Within r2SCAN+rVV10, ScPtZn (space group #62) is found to have a mass per unit volume of 9.93 g/cc, a decomposition energy (negative if stable) of 26 meV per atom, a cohesive energy of 4.98 eV atom⁻¹ and a Fermi-level density of states of 0.43 per eV per atom.